Computed values

## gas-phase ion-pair formation e⁻ + Rh(Me-amd) → Rh⁺ + Me-amd⁻ + e⁻, Me-amd: N,N'-dimethylacetamidinato
CCSD(T)//ωB97X-D3(BJ) results
remark: not checked against measurements; a ground state's spin is unsure; spin-contaminated; an atom's spin-orbit lowering may be too small
thermochemical threshold energy at 0 K: 8.72 eV

## gas-phase dissociative ionization e⁻ + NiH(iPr-amd) → NiH⁺ + iPr-amd + 2 e⁻, iPr-amd: N,N'-diisopropylacetamidinato
PBE0-D3(BJ)//ωB97X-D3(BJ) results
remark: not checked against measurements
thermochemical threshold energy at 0 K: 11.51 eV

## gas-phase ion-pair formation e⁻ + Si(NMe2)(OH) → Si(OH)⁻ + NMe2⁺ (rearranged) + e⁻
B2GP-PLYP-D3(BJ)//ωB97X-D3(BJ) results
remark: not checked against measurements
thermochemical threshold energy at 0 K: 9.40 eV

## gas-phase ion-pair formation e⁻ + Ge(NHMe)(NEtMe) → Ge(NEtMe)⁻ + NHMe⁺ (rearranged) + e⁻
CCSD(T)//ωB97X-D3(BJ) results
remark: not checked against measurements; a ground state's spin is unsure
thermochemical threshold energy at 0 K: 8.95 eV

## the gas-phase dissociative electron attachment e⁻ + Ni(Me-amd)2 → Ni(Me-amd) + Me-amd⁻, Me-amd: N,N'-dimethylacetamidinato
ωB97M-V//ωB97X-D3(BJ) results
remark: not checked against measurements
thermochemical threshold energy at 0 K: 1.92 eV

## ionizing electron–Si(NCO)4 collision producing Si(NCO)3 + NCO⁺ + 2e in the gas phase
CCSD(T)//ωB97X-D3(BJ) results
remark: not checked against measurements
thermochemical threshold energy at 0 K: 17.06 eV

## dissociative ionization of gas-phase AsCl2(NiPr2) by electron impact to give AsCl(NiPr2)⁺ + Cl + 2e⁻
r2SCAN-D4//ωB97X-D3(BJ) results
remark: not checked against measurements
thermochemical threshold energy at 0 K: 9.84 eV

## the gas-phase dissociative ionization e⁻ + SiF3(OtBu) → SiF3 + OtBu⁺ (rearranged) + 2 e⁻
CCSD(T)//ωB97X-D3(BJ) results
remark: not checked against measurements
thermochemical threshold energy at 0 K: 11.53 eV

## gas-phase dissociative ionization e⁻ + CoEt(CO)4 → Co(CO)4 + C2H5⁺ + 2 e⁻
PBE0-D3(BJ)//ωB97X-D3(BJ) results
remark: not checked against measurements; the double hybrid and the other functionals disagree
thermochemical threshold energy at 0 K: 9.57 eV

## gas-phase ion-pair formation e⁻ + RhCp(NCMe) → RhCp⁻ + MeCN⁺ + e⁻, NCMe: acetonitrile
B2GP-PLYP-D3(BJ)//ωB97X-D3(BJ) results
remark: not checked against measurements
thermochemical threshold energy at 0 K: 13.36 eV

## process e⁻ + Mn(SiH3)(CO)5 → Mn(CO)5 + SiH3⁻ (dissociative attachment, gas phase)
PBE0-D3(BJ)//ωB97X-D3(BJ) results
remark: not checked against measurements
thermochemical threshold energy at 0 K: 1.21 eV

## gas-phase dissociative ionization e⁻ + LaCp2Br → LaCpBr⁺ + Cp + 2 e⁻
B2GP-PLYP-D3(BJ)//ωB97X-D3(BJ) results
remark: not checked against measurements
thermochemical threshold energy at 0 K: 9.79 eV

## the gas-phase dissociative ionization e⁻ + Cr(CO)4(PMe3) → Cr(CO)3(PMe3)⁺ + CO + 2 e⁻
r2SCAN-D4//ωB97X-D3(BJ) results
remark: not checked against measurements; a ground state's spin is unsure
thermochemical threshold energy at 0 K: 8.61 eV

## gas-phase dissociative electron attachment e⁻ + VCpF → VF + Cp⁻
CCSD(T)//ωB97X-D3(BJ) results
remark: not checked against measurements
thermochemical threshold energy at 0 K: 3.05 eV

## gas-phase dissociative ionization e⁻ + Sc(NH2)(OiPr)2 → Sc(NH2)(OiPr) + OiPr⁺ (rearranged) + 2 e⁻
ωB97M-V//ωB97X-D3(BJ) results
remark: not checked against measurements
thermochemical threshold energy at 0 K: 10.63 eV

## the gas-phase dissociative ionization e⁻ + TaO(OH)(OtBu)2 → TaO(OtBu)2⁺ + OH + 2 e⁻
ωB97M-V//ωB97X-D3(BJ) results
remark: not checked against measurements
thermochemical threshold energy at 0 K: 12.45 eV

## gas-phase dissociative electron attachment e⁻ + MoCpBr2 → MoCpBr + Br⁻
CCSD(T)//ωB97X-D3(BJ) results
remark: not checked against measurements
thermochemical threshold energy at 0 K: 0.05 eV

## gas-phase ion-pair formation e⁻ + MoO2Cl(NMe2) → MoO2Cl⁻ + NMe2⁺ (rearranged) + e⁻
B2GP-PLYP-D3(BJ)//ωB97X-D3(BJ) results
remark: not checked against measurements; a ground state's spin is unsure
thermochemical threshold energy at 0 K: 7.34 eV

## gas-phase dissociative ionization e⁻ + HfH(NMe2)2 → HfH(NMe2) + NMe2⁺ (rearranged) + 2 e⁻
r2SCAN-D4//ωB97X-D3(BJ) results
remark: not checked against measurements; the spin-orbit correction may lower a closed shell slightly too much
thermochemical threshold energy at 0 K: 10.04 eV

## gas-phase ion-pair formation e⁻ + SnH2(NMe2)2 → SnH2(NMe2)⁻ + NMe2⁺ (rearranged) + e⁻
CCSD(T)//ωB97X-D3(BJ) results
remark: not checked against measurements
thermochemical threshold energy at 0 K: 6.40 eV

## gas-phase dissociative electron attachment e⁻ + Ge(hmds)(OH) → Ge(OH)⁻ + hmds, hmds: bis(trimethylsilyl)amido
PBE0-D3(BJ)//ωB97X-D3(BJ) results
remark: not checked against measurements
thermochemical threshold energy at 0 K: 3.14 eV

## gas-phase dissociative ionization e⁻ + CoCp(chd) → CoCp + chd⁺ + 2 e⁻, chd: 1,3-cyclohexadiene
r2SCAN-D4//ωB97X-D3(BJ) results
remark: not checked against measurements
thermochemical threshold energy at 0 K: 10.94 eV

## the gas-phase dissociative electron attachment e⁻ + Pd(NH2)(acac) → Pd(NH2)⁻ + acac, acac: acetylacetonato
B2GP-PLYP-D3(BJ)//ωB97X-D3(BJ) results
remark: not checked against measurements
thermochemical threshold energy at 0 K: 1.68 eV

## gas-phase dissociative ionization e⁻ + CrO2Et2 → Cr(O)Et2 + O⁺ + 2 e⁻
PBE0-D3(BJ)//ωB97X-D3(BJ) results
remark: not checked against measurements; the double hybrid and the other functionals disagree
thermochemical threshold energy at 0 K: 18.75 eV

## gas-phase dissociative ionization e⁻ + SbMe2(NHtBu) → SbMe(NHtBu)⁺ + CH3 + 2 e⁻
PBE0-D3(BJ)//ωB97X-D3(BJ) results
remark: not checked against measurements
thermochemical threshold energy at 0 K: 8.71 eV

## gas-phase dissociative ionization e⁻ + TiCpF2 → TiF2⁺ + Cp + 2 e⁻
CCSD(T)//ωB97X-D3(BJ) results
remark: not checked against measurements
thermochemical threshold energy at 0 K: 12.26 eV

## the gas-phase dissociative ionization e⁻ + SePh2 → SePh⁺ + Ph + 2 e⁻
B2GP-PLYP-D3(BJ)//ωB97X-D3(BJ) results
remark: not checked against measurements
thermochemical threshold energy at 0 K: 11.36 eV

## gas-phase dissociative electron attachment e⁻ + CoCp(CO)(thf) → Co(CO)(thf) + Cp⁻, thf: tetrahydrofuran
PBE0-D3(BJ)//ωB97X-D3(BJ) results
remark: not checked against measurements; a ground state's spin is unsure
thermochemical threshold energy at 0 K: 1.27 eV

## the gas-phase dissociative ionization e⁻ + Mo(NtBu)2(NMe2)2 → Mo(NtBu)2(NMe2) + NMe2⁺ (rearranged) + 2 e⁻
r2SCAN-D4//ωB97X-D3(BJ) results
remark: not checked against measurements
thermochemical threshold energy at 0 K: 9.05 eV

## the gas-phase dissociative electron attachment e⁻ + BH(tBu)2 → B(tBu)2⁻ + H
r2SCAN-D4//ωB97X-D3(BJ) results
remark: not checked against measurements; a ground state's spin is unsure
thermochemical threshold energy at 0 K: 4.28 eV

## the gas-phase ion-pair formation e⁻ + CoCp(chd) → CoCp⁻ + chd⁺ + e⁻, chd: 1,3-cyclohexadiene
r2SCAN-D4//ωB97X-D3(BJ) results
remark: not checked against measurements; the double hybrid and the other functionals disagree; a structure keeps a stray imaginary mode
thermochemical threshold energy at 0 K: 9.94 eV

## gas-phase dissociative ionization e⁻ + MoCl5(OSiMe3) → MoCl5 + OSiMe3⁺ (rearranged) + 2 e⁻
r2SCAN-D4//ωB97X-D3(BJ) results
remark: not checked against measurements
thermochemical threshold energy at 0 K: 8.90 eV